First-principles data

When KTP-type NaTiO(AsO4) is calculated with DFT (r2SCAN), the cell volume per atom is 13.8 Å3/atom. When lithium bismuth sulfide (LiBiS2) [R-3m, No. 166] is calculated with DFT (r2SCAN), the cell volume per atom is 21.5 Å3/atom. We ran DFT (r2SCAN) on Li6PbSi [R-3m] and found that its cell volume per atom is 16.4 Å3/atom. We ran r2SCAN+rVV10 on strontium zirconium nitride (SrZrN2) [P63/mmc, No. 194] and found that its cell volume per atom is 14.4 Å3/atom.